Formula	Symmetry	System	Functional	Result	experiment
ClLi	P6<sub>3</sub>mc	uniaxial strain ∥ [0001]: +1.6%	RPBE	calculated direct gap E<sub>g</sub>,dir 6.085 eV	unstrained ClLi (rock-salt, Fm-3m): band gap = 9.5 eV (approximate)
PbSeTeZn	R3m	-	TASK	conduction-band effective mass 0.55 m_e	-